Computed values

With r2SCAN+rVV10, we obtain for H-passivated Si0.5Ge0.5(100)-2×1 (1 H/dimer atom) at an added O coverage of 13.1 atoms nm⁻² (periodic surface cell, 1.23 nm² in area) (remark: a rebuilt layer, which a real surface needn't reach; one random arrangement of the alloy) a number of broken back bonds in the cell of 16.
With r2SCAN+rVV10, we obtain for the initially clean β-Si3N4(10-10) surface after adsorption of 1.5 HF molecules per nm² (periodic surface cell, 1.32 nm² in area) (remark: a rebuilt layer, which a real surface needn't reach) a number of broken back bonds in the cell of 3.
Calculations on the RuAl(110) surface carrying 12.0 adsorbed nitrogen atoms per nm², with no adsorbates beforehand (periodic surface cell, 1.00 nm² in area) with r2SCAN+rVV10 (remark: a rebuilt layer, which a real surface needn't reach; r2SCAN+rVV10's magnetism here may be an artefact) yield a number of broken back bonds in the cell of 34.
With r2SCAN+rVV10, we obtain for HCl/AlN(10-10) (4.3 molecules nm⁻² adsorbed on the clean surface) (periodic surface cell, 0.93 nm² in area) a number of broken back bonds in the cell of 0.0.